Simulation summary

We ran r²SCAN on GeO4Sr2 (Fddd) and found that its shear modulus is 31.2 GPa, its Young's modulus is 83.5 GPa, its Poisson ratio is 0.34, its density is 4.61 g/cm³, its hydrostatic bulk modulus is 85.2 GPa and its universal anisotropy index is 1.5.

When FO4RhS (P-1) is calculated with r²SCAN, the calculated least direct gap slope with log volume is -2.23 eV and the hydrostatic bulk modulus is 62.0 GPa.

When La2NTeF (I-4m2) is calculated with r²SCAN, the field gradient Vzz (La) is -15.0 ×10²¹ V/m², the field gradient's asymmetry (La) is 0.08, the quadrupole coupling size (La) is 74.6 MHz, the highest NQR line (La) is 16.0 MHz, the field gradient Vzz (N) is 0.25 ×10²¹ V/m² and the field gradient's asymmetry (N) is 0.00.

We ran r²SCAN on TiNi14Sn (P4/mmm) and found that its magnetisation is 0.45 T and its spin polarisation at Fermi level is -73 %.

When H4O9P2V (P4/ncc) is calculated with r2SCAN+U shifted to the HSE06 gap, the onset of direct absorption at 1 per μm is 6.17 eV, the calculated onset above band gap is 2.04 eV, the onset of direct absorption at 10 per μm is 6.26 eV, the direct absorption at 589 nm is 0.00 per μm and the efficiency of an ideal solar cell 0.5 μm thick by direct absorption is 0.0 %.

When Cs2FH2 (C2/m) is calculated with r2SCAN+rVV10, the distance to the next valence band is 0.44 eV.

When UGeI6 (C2/m) is calculated with r2SCAN+rVV10, the net moment is 0.0 μB/atom.

When Ga2InIr2NiZr3 (Amm2) is calculated with r²SCAN, the reflectance (450 nm) is 52 %, the reflectance (550 nm) is 50 %, the reflectance (633 nm) is 54 % and the reflectance (650 nm) is 54 %.